DFT results

At the r2SCAN+D3(BJ) level, the KHg₂ (110) surface [Imma, No. 74] (10.8 Å film) shows a work function of 2.67 eV.
At the r2SCAN+D3(BJ) level, a (112̄0)-oriented film of HgCdSe₂ (about 9 Å thick, with Te for the outermost Se) shows an ionization energy of 5.63 eV.
At the PBE level, AgIr₃ [Pm3̄m, No. 221] shows a density of 18.73 g/cm³, a mean distance to the nearest neighbour of 2.779 Å, a lattice constant a of 3.930 Å, a mean distance from Ir to its 12 nearest neighbours of 2.779 Å and a mean distance from Ag to its 12 nearest neighbours of 2.779 Å.
According to PET-OMat-S (machine-learned potential), a two-dimensional (2D) nanosheet of α-MoTe₂ (1 layer) (remark: doubtful: it includes the strain energy of another functional's geometry) has a formation energy of -0.28 eV per atom.
According to GFN1-xTB (tight binding), Ge5C3 [P-43m] has a shear modulus (Hill average) of 68.97 GPa, a Young's modulus (Hill average) of 173.8 GPa, an elastic constant C11 of 193.9 GPa, an elastic constant C12 of 83.94 GPa, an elastic constant C44 of 80.26 GPa and a highest zone-centre vibration of the computed cell of 513.3 cm⁻¹.
At the PBE level, the Cd₂ZnSeTe₂ (010) surface [Imm2, No. 44] (6.5 Å film) (remark: doubtful: it includes the strain energy of another functional's geometry) shows a surface energy of 0.31 J/m².
According to r2SCAN, a neutral Cd-on-Te antisite in Mg2Cd2Se3Te [Pmm2] (32-atom cell) has a mean outward shift of the defect site's first shell of neighbours of -0.048 Å and a largest shift of a host atom of 0.843 Å.
At the PBE level, the Au₃In₂Bi (010) surface [C2/m, No. 12] (5.4 Å film) shows a work function of 4.21 eV.
Experiment gives In2O3 (Ia-3) an ionisation energy of 8.15 eV. At the TPSS level, the rh-In₂O₃ (0001) surface (9.7 Å film) shows an ionization energy of 6.26 eV.
According to HSE06@PBE, the SnSiO₄ (100) surface [Pmn2₁, No. 31] (7.4 Å film) has an electron affinity of 5.64 eV.
At the PBE level, the (001) surface of MnP-type WP [Pnma] (9.3 Å film) shows a density of states within about 0.2 eV of the Fermi level of 0.530 states/eV per atom.
According to PBE, the (11-20) surface of AlBN2 [P3m1] (7.1 Å film) has an ionization energy of 4.94 eV.
According to r2SCAN, the cubic CsO₄Cl (001) surface (8.1 Å film) has a mean distance to the nearest neighbour of 1.753 Å, a distance between the film's outermost nuclei of 5.661 Å and a shortest distance between two atoms of 1.444 Å.
At the LDA level, the fluorite-type CoSi₂ (111) surface [Fm3̄m, No. 225] (12.3 Å film) (remark: doubtful: it includes the strain energy of another functional's geometry) shows a surface energy of 1.79 J/m².
According to PBE, HfTiGe₂Si₂ [F222, No. 22] has a density of states within about 0.2 eV of the Fermi level of 0.359 states/eV per atom.
According to PBE+D3(BJ), a neutral Hg vacancy in CsCl-type LaHg [Pm-3m] (32-atom cell) (remark: doubtful) has a density of states within about 0.4 eV of the Fermi level of 1.196 states/eV per atom.
According to LDA, zinc incorporated on the aluminum sublattice (Zn_Al) in CsCl-type NiAl (1 in 16) has a lattice constant a of 2.836 Å, a mean distance from the doped site to its 8 nearest neighbours of 2.476 Å and a change in volume per atom of -0.159 %.
According to MACE-MPA-0 (machine-learned potential), Mn substituting for Cu (site 1 of 2) in Cu3AsSe4 [I-42m] (1 in 12) has a substitution energy of -0.48 eV.
At the PBE level, As substituting for Se in marcasite-type FeSe2 [Pnnm] (1 in 16) (remark: doubtful: the moment doesn't fit the electron count, so bands are partly filled on this k-mesh) shows a net spin moment of the cell of 0.834 μB and a largest spin moment on one atom of 0.340 μB.
At the PBE level, Cd₂HfZrO₆ [R3, No. 146] shows a lattice constant a of 5.640 Å and a lattice constant c of 14.84 Å.
According to r2SCAN+D3(BJ), bismuth incorporated on the tin sublattice (Bi_Sn) in 1T-SnSe₂ (1 in 9) has a lattice constant a of 3.848 Å, a lattice constant c of 6.208 Å, a mean distance from the doped site to its 6 nearest neighbours of 2.846 Å and a change in volume per atom of 0.937 %.
According to PBE, Zn substituting for Cu (site 1 of 2) in 4H-Cu [P63/mmc] (2.78% Zn) has a density of states within about 0.4 eV of the Fermi level of 0.325 states/eV per atom.
According to LDA, hafnium incorporated on the titanium sublattice (Hf_Ti) (12-fold site) in Ti₃Rh₅ [Pbam, No. 55] (8.33% Hf) has a density of states within about 0.4 eV of the Fermi level of 0.533 states/eV per atom.
According to PW91, the CdInAlO₄ (112̄0) surface [R3m, No. 160] (6.7 Å film) has a calculated band gap of 1.24 eV.
According to PBE, the (11-20) surface of Si5C [P3m1] (5.4 Å film) has a surface energy of 0.88 J/m².
At the r2SCAN+rVV10 level, cadmium incorporated on the antimony sublattice (Cd_Sb) (site 1 of 2) in Ge₃Sb₂Se₆ [Cm, No. 8] (1 in 6) shows a density of states within about 0.4 eV of the Fermi level of 0.107 states/eV per atom.
At the r2SCAN level, a (111)-oriented film of Mg₃Sc (about 8 Å thick, with Pt for the outermost Mg) shows a density of states within about 0.2 eV of the Fermi level of 0.772 states/eV per atom.
At the PBEsol level, Co₃Ni₃Sb₂ [P4mm, No. 99] shows a density of states within about 0.4 eV of the Fermi level of 0.886 states/eV per atom and a largest spin moment on one atom of 0.547 μB.
According to MACE-MPA-0+D3(BJ) (machine-learned potential), the CdBe₄Se₅ (100) surface [I4̄m2, No. 119] (5.6 Å film) has a surface energy of 0.64 J/m².
According to optB88-vdW, the Ta₂O₅ (010) surface [Cmmm, No. 65] (6.6 Å film) (remark: doubtful: it includes the strain energy of another functional's geometry) has a surface energy of 0.97 J/m².
According to rSCAN, a two-dimensional (2D) nanosheet of Hf₂SnS₆ [C2/m, No. 12] (2 layers) has an electron effective mass of 0.46 electron masses.
At the MACE-MPA-0 (machine-learned potential) level, FeCo₂Ni₂ [C2/m, No. 12] shows a shear modulus (Hill average) of 88.02 GPa, a Young's modulus (Hill average) of 228.3 GPa, a Poisson's ratio (Hill average) of 0.297, a longitudinal speed of sound in a polycrystal of 5.924 km/s, a transverse speed of sound in a polycrystal of 3.183 km/s and an elastic Debye temperature of 473.9 K.